Simulation summary

r²SCAN run on NiPdGe in P4/nmm, Sb_Pd defect, 1 of 8 replaced finished: density of states N(E) averaged over approximately E_F ± 0.4 eV = 0.383 states/eV per atom
PET-MAD-S 1.6 (machine-learned potential) run on Hf5BN4 in I4/m finished: ΔE_f = -1.72 eV per atom
PBEsol run on Ni2PtCo3Fe4 in P4mm, (110) facet, t_film = 8.0 Å finished: surface energy σ = 2.36 J/m²
PBEsol run on Be2Si2As3P in Pm finished: modulus of rigidity (Hill average) = 57.85 GPa, Hill Young's modulus E_H = 140.5 GPa, max. Γ phonon freq. (computed cell) = 595.3 cm^-1, ΔH_mix relative to BeSiP2 (Pmn21) and BeSiAs2 (Pmn21) = 2.084 meV per atom, Voigt-Reuss-Hill Poisson ratio ν_VRH = 0.214, longitudinal wave velocity of the polycrystalline aggregate = 6.524 km s⁻¹
PBEsol+DMFT run on VCsSe2 in C2/c, (001) facet, t_film = 5.3 Å finished: largest paramagnetic-state d-shell local moment at long times = 2.088 μB, largest instantaneous d-shell moment m_inst = 2.505 μB
LDA run on Hf3RhCoCuAl3 in P-6 finished: density of states N(E) averaged over approximately E_F ± 0.4 eV = 0.437 states/eV per atom
LDA run on In2PBi in I-42d, (110) facet, t_film = 4.5 Å finished: E_vac − E_CBM = 3.74 eV
PBEsol run on ZnCaGe in P-62m finished: bulk modulus = 60 GPa
r²SCAN+D3(BJ) run on VTiO4 in I41md, (110) facet, t_film = 11.4 Å finished: maximum local spin moment = 1.294 μB
HSE06 run on CaSrBa2S4 in Cmmm finished: θ_D from the mean sound velocity = 302.7 K
v2-sregTM run on Zr2FePd in P4/mmm, (110) surface, 9.0 Å film finished: net magnetic moment μ = 0.12 Bohr magnetons per atom
Stillinger-Weber (force field) run on Zn3Hg2Se2STe2 in Cm finished: bulk modulus = 66 GPa